Al4SeS3 (P3m1) (on the lattice of Ga4SeS3) was studied in PBE0@PBE, where its calculated smallest direct gap equals 3.734 eV.
Within DFT-PBE, HfZr2TiO8 (Cm) (+2.25% [100] uniaxial strain) is found to have a calculated smallest direct gap of 3.106 eV.